DFT results

Formula	Space group	System	Functional	Remark	Result
ordered W₀.₇₅Mo₀.₂₅Se₁.₅Te₀.₅	Pmm2	uniaxially strained by -2% along [001]	DFT-PBEsol	doubtful	hole mass (harmonic mean over directions) 0.675 m_e
InAlS₃	Cm	-3% [010] uniaxial strain, lateral dimensions fixed	revPBE+D3(BJ)	-	hole mass (harmonic mean over directions) 0.582 m_e; energy relative to the unstrained cell 7.504 meV/atom; uniaxial stress, positive in tension -4.199 GPa
HfSn₂SiO₈	Pmmm	-2% equibiaxial strain in (001)	DFT-r2SCAN	-	hole mass (harmonic mean over directions) 2.084 m_e; energy relative to the unstrained cell 19.76 meV/atom; mean in-plane stress, positive in tension -14.27 GPa
Th₂CeO₆	Immm	-	r2SCAN+D4	doubtful	hole mass (harmonic mean over directions) 1.283 m_e
HfZr2TiO8	Pm	+2.4% biaxial strain in the (001) plane	DFT-PBEsol	doubtful	hole mass (harmonic mean over directions) 1.665 m_e
LiSbHf₂O₆	I4̄2m	-	DFT-PBEsol	-	hole mass (harmonic mean over directions) 1.392 m_e
Li4ScNbN4	P2/m	on the lattice of Li4YNbN4	DFT-r2SCAN	-	hole mass (harmonic mean over directions) 0.490 m_e
ordered Hf₀.₂₅Ti₀.₇₅O₂	P2/m	-	DFT-PBE	-	hole mass (harmonic mean over directions) 2.236 m_e
yttrium tantalate	P4̄m2	-	PW91	-	hole mass (harmonic mean over directions) 1.543 m_e
K2SnGeCl6	Pm	+1.5% biaxial strain in the (100) plane, other dimensions held	LAK	doubtful	hole mass (harmonic mean over directions) 0.917 m_e
Ca₂TiSnO₆	P4/mmm	-	DFT-PBEsol	doubtful	hole mass (harmonic mean over directions) 1.159 m_e
SnGeS2	P21/m	on the lattice of SnGeSe2	rev-vdW-DF2	-	hole mass (harmonic mean over directions) 0.502 m_e
ordered NaCl₀.₆Br₀.₄	Immm	-	optB88-vdW	-	hole mass (harmonic mean over directions) 1.329 m_e
ScBCO	-	sheet, on the lattice of InBCO	GLLB-SC	-	hole mass (harmonic mean over directions) 0.499 m_e
beta-BiI	C2/m	-	PBE+D3(BJ)	doubtful	hole mass (harmonic mean over directions) 0.629 m_e
KLiMn3O6	C2	at 8 GPa	DFT-PBEsol	doubtful	hole mass (harmonic mean over directions) 6.493 m_e